Calculated properties

| crystal | symmetry | case | expt. | method | remark | result |
|---|---|---|---|---|---|---|
| AlGaNAs | R3m | using the GaAlNSb cell parameters | - | vdW-DF-cx | doubtful | average v<sub>F</sub> 7.982 10⁵ m/s |
| TiHfCaSrO<sub>6</sub> | F-43m | using the SrCaHfZrO<sub>6</sub> cell parameters | - | revTPSS | - | average electron effective mass 0.69 m0 |
| CdGeO<sub>2</sub>I<sub>2</sub> | Pmm2 | - | - | optB88-vdW | - | density of electronic states g(E) within roughly 0.2 eV on either side of the Fermi level 0.240 states/eV per atom |
| Co3N4 | F-43m | on the lattice of Co3O4 | - | PBE | doubtful | average nearest-neighbor distance ⟨d<sub>NN</sub>⟩ 1.880 Å; ⟨d<sub>NN</sub>⟩ (N site, 4-fold coordination) 1.940 Å |
| Fe<sub>3</sub>Mn | Pmm2 | +1.6% equibiaxial strain in (010), other strain components zero | - | PBE | - | density of electronic states g(E) within roughly 0.2 eV on either side of the Fermi level 1.218 states/eV per atom; average v<sub>F</sub> 2.811 10⁵ m/s; strain energy 11.07 meV/atom; average in-plane stress (σ<sub>xx</sub> + σ<sub>yy</sub>)/2 (tensile > 0) 10.32 GPa |
| HfGeSi<sub>2</sub>O<sub>8</sub> | I-4m2 | - | - | PBEsol | - | reciprocal of the direction-averaged inverse hole effective mass 1.930 m0 |
| HgPbS<sub>2</sub> | R3m | - | - | PBE | - | mass density 6.238 g/cm^3; average nearest-neighbor distance ⟨d<sub>NN</sub>⟩ 2.667 Å; a-axis lattice constant 4.291 Å; ⟨d<sub>NN</sub>⟩ (Hg site, 4-fold coordination) 2.616 Å |
| Co<sub>2</sub>Fe | C2/m | (001)-plane biaxial strain: -1.5% | - | PBEsol | - | a-axis lattice constant 8.030 Å; length of lattice vector b 2.427 Å; lattice constant c 7.189 Å; mass density 9.129 g/cm^3; average nearest-neighbor distance ⟨d<sub>NN</sub>⟩ 2.396 Å; min. Fe–1NN distance 2.396 Å |
| CaPbSn2O6 | Amm2 | - | - | vdW-DF | - | cell volume per atom 15 Å³ per atom |
| alpha-tin(II) oxide | - | (001)-plane biaxial strain: -2.25% | unstrained SnO (P4/nmm): density = 6.45 g/cm³ (given as specific gravity); unstrained SnO (litharge type (B10), P4/nmm): a = 3.796 Å | PBE+D3(BJ) | - | a-axis lattice constant 3.751 Å; lattice constant c 4.825 Å; mass density 6.591 g/cm^3; average nearest-neighbor distance ⟨d<sub>NN</sub>⟩ 2.220 Å; min. O–1NN distance 2.220 Å; maximum first-shell O–neighbour separation r<sub>max</sub> 2.220 Å |
| ordered Zr<sub>0.5</sub>Ti<sub>0.5</sub>N | R-3m | (0001)-plane biaxial strain: -0.8% | - | SevenNet-l3i5 (machine-learned potential) | - | cell volume per atom 11 Å³ per atom |
| ordered Mo<sub>0.5</sub>W<sub>0.5</sub>O<sub>3</sub> | Amm2 | (001)-plane biaxial strain: -0.8% | - | r2SCAN | doubtful | reciprocal of the direction-averaged inverse hole effective mass 1.536 m0 |
| 3R-indium(II) selenide | - | under uniaxial strain of +1.5% in the [11-20] direction | - | PBE+D3(BJ) | - | min. optical phonon freq. at Γ (imag. as negative) 38.00 cm⁻¹ |
| alpha-PbO | P4/nmm | - | band gap = 1.96 eV (α, direct) | LDA | - | calculated VBM–CBM gap 1.0 eV |
| ordered Ta<sub>0.5</sub>Nb<sub>0.5</sub>N | C2/m | under uniaxial strain of -0.8% in the [100] direction | - | CHGNet 0.3.0 (machine-learned potential) | - | strain energy 0.129 meV/atom; uniaxial stress (tension positive) -0.538 GPa |
| HfTiS4 | P-4m2 | - | - | r2SCAN | - | average electron effective mass 0.21 m0 |